r2SCAN+rVV10 gives zircosulfate (Zr(SO4)2·4H2O) a formation enthalpy of -1.59 eV/atom. As measured, it has a formation enthalpy of -825.6 kcal/mol for Zr(SO4)2(H2O)4 (single crystal, 298.15 K).
r2SCAN+rVV10 predicts that C7H4N4O3Zn (space group P2_1/c, monoclinic) has an electron effective mass perpendicular to the ab plane of 2.7 mₑ, an electron effective mass along a of 4.2 mₑ and an electron effective mass along b of 5.3 mₑ.